Within rev-vdW-DF2 on r2SCAN+rVV10 geometries, one HCl molecule in Si₂₈B₆P₄O₇₅ glass (a borophosphosilicate with Si, B and P in the atomic proportions 14:3:2) (at one cell's bottleneck, in a ring of 5 Si, 1 B, 1 P and 7 O atoms, centred 2.22 Å from the nearest atom of the undisturbed glass, closest contact H to O 2.19 Å) (remark: not checked against measurements; the glass is a bond-switching model; for the intact gas, which may also react with the glass) is found to have a bottleneck energy of the easiest permeation path through the glass, relative to the permeant in vacuum of 0.99 eV and an activation energy for diffusion, from the most stable site to the top of the easiest path through the glass of 1.43 eV.

the gas-phase reaction Hf(NMe2)3(NEt2) → Hf(NMe2)2(NEt2) + NMe2 was studied in a collision-limit estimate on ωB97M(2)//PBE0-D3(BJ) (remark: not checked against measurements), where its upper limit of log10 k∞ (k∞ in s⁻¹) at 200 °C equals -23.9, its upper limit of log10 k∞ (k∞ in s⁻¹) at 300 °C equals -16.2 and its upper limit of log10 k∞ (k∞ in s⁻¹) at 400 °C equals -10.9.

Al-substituted Ti site in an a-HfO₂ layer stack contacted by TiN(001) electrodes (in the electrode's outer plane at interface 1, at a site bonded to 5 N + 1 O, 8.6×10¹³ per cm²) was studied in LAK (remark: one site in one model; not checked against measurements), where its ΔEf at the electrode EF, fcc Al and hcp Ti as chemical-potential references equals 1.51 eV.

the gas-phase dissociative electron attachment e⁻ + tBuCl → CH3CCl(CH2)CH3 + H⁻ (parent molecule: tert-butyl chloride) was studied in r2SCAN-D4//ωB97X-D3(BJ) (remark: not checked against measurements), where its thermochemical onset at 0 K equals 3.38 eV.

The etch step (*CH2)(*O)2SiF + H(g) → (*O)2SiHF + *CH2• (H• breaking the Si-C back bond, from the Si side; CH2 in place of one of the site's O neighbours) on hydroxylated low-cristobalite SiO₂(101) with 4.9 non-geminal silanols per nm² (1.63 nm² cell) was studied in transition-state theory on HSE06-D3(BJ)//r2SCAN+rVV10 (remark: this method missed its lab check on barriers; semilocal DFT tends to lower or remove radicals' barriers), where its log10 of the pseudo-first-order rate constant in s⁻¹ per free site, from the gas at 1 Torr and 25 °C equals -12.4, its log10 of the pseudo-first-order rate constant in s⁻¹ per free site, from the gas at 1 Torr and 250 °C equals -5.1 and its log10 of the pseudo-first-order rate constant in s⁻¹ per free site, from the gas at 1 Torr and 600 °C equals -1.3.

LaAl₄ intermetallic (I4/mmm) (r2SCAN structure) was studied in LAK + Boltzmann transport with a constant mean free path (remark: not checked against measurements), where its transverse orbital magnetoresistance Δρ/ρ at Bλ = 100 T nm (averaged over three axes) equals 1.6 %, its transverse orbital magnetoresistance Δρ/ρ at Bλ = 1000 T nm (averaged over three axes) equals 37 %, its longitudinal orbital magnetoresistance Δρ/ρ at Bℓ = 100 T nm, averaged over three axes equals 0.69 % and its longitudinal orbital magnetoresistance Δρ/ρ at Bℓ = 1000 T nm, averaged over three axes equals 14 %.

An O atom (bonded to 1 In and 2 Ga; 2.41 Å from the defect) at an O vacancy (charge +2; the missing O was bonded to 1 In, 2 Ga and 1 Zn; nearest metals In at 2.4 Å, Ga at 2.5 Å, Zn at 2.5 Å, Ga at 2.7 Å and Ga at 3.3 Å) in low-density amorphous InGaZnO₄ (5.53 g/cm³) was studied in HSE06 on r2SCAN geometries (remark: such values missed their lab check; a learned potential made the glass), where its ¹⁷O quadrupolar coupling constant C_Q equals 6.69 MHz.

thermal ALD of Ru on Ru(0001) from RuH2(PF3)4, then CH3CH2I, then H2 (doses: 10 Pa for 2 s then 100 Pa for 10 s then 100 Pa for 10 s, with 5 s purges) was studied in a mean-field microkinetic model on optB88-vdW//rev-vdW-DF2 (worse than guessing on published processes) (remark: this model missed its lab check; unlimited, CVD-like growth from an endless supply of gas), where its net Ru growth per cycle at 300 °C equals 0.26 atoms/nm² and its net Ru growth per cycle at 400 °C equals 0.59 atoms/nm².

Si–N bond rupture upon H₂SO₄ attack on the silicon nitride model compound SiF₃-NHSiH₃ in aqueous media (3 further explicit waters, etchant at 1 mol/L, its parts already together, associative path) was studied in r2SCAN-D4/SMD//B3LYP-D4 (remark: this method missed its lab check; no saddle was found, so a constrained structure stands in for it), where its G_rel of the 3rd TS (Si-N bond-breaking step, T = 25 °C, zero at isolated reactants) equals 21.9 kJ/mol.

La on Zr's site in a stack of monoclinic ZrO2(010) between TiN(001) electrodes (2.7 Å from the electrode's outer plane at interface 1, at a site bonded to 1 N + 6 O, 9.2×10¹³ per cm²) was studied in DFT-r2SCAN (remark: one site in one model; not checked against measurements), where its formation energy E_form at the metal electrode's Fermi level (chemical potentials from dhcp La and hcp Zr) equals -0.19 eV.

Within DFT (LDA), perovskite-phase BaTiO₃ with Sn occupying 1 of the Ti sites in 8 formula units (stress-free, space group R3m, pseudocubic axes a ≤ b ≤ c) (remark: not checked against measurements) is found to have a lattice constant a of 3.967 Å, a cell length b of 3.967 Å, a unit-cell dimension c of 3.967 Å, a unit-cell volume per formula unit (V/Z) of 62.41 Å^3, an average inter-octahedral bond angle at the shared anions of 174.7 deg and a maximum deviation of the cell angles from 90° of 0.1 deg.

Within r2SCAN+rVV10, the band of the O-H stretch of OH bonded to Si (one mode per cell) at the reacting site after the step O-H* + MoO2Cl2 → O-MoO2Cl* + HCl on Si(100)-(2×1):H,OH (one of each per dimer, OH at the same end of every dimer in a row) (1.2 nm² cell) (remark: the product may have lower forms) is found to have an average length of the bonds undergoing the stretching vibration of 0.963 Å and a Cartesian IFC between the bonded atoms in the bond direction of 49.1 eV/Å².